Computed values

Calculations on an O atom (bonded to 1 In and 3 Zn; 3.11 Å from the defect) at an O vacancy holding two H (charge +2; as one H on metal and a hydroxyl; the missing O was bonded to 1 Ga and 2 Zn; nearest metals Ga at 1.8 Å, Zn at 2.5 Å, Zn at 2.8 Å, In at 3.1 Å and Ga at 3.7 Å) in low-density non-crystalline InGaZnO<sub>4</sub> (mass density 4.75 g/cm³) with DFT-r2SCAN (remark: such values missed their lab check; a learned potential made the glass) yield a ¹⁷O quadrupolar coupling constant C_Q of -2.32 MHz and an electric field gradient asymmetry parameter of 0.55.